Calculated properties

When the (110) surface of IrNi2Au (Pmmm) (8.7 Å film) is calculated with LDA (remark: doubtful), the work function is 5.58 eV.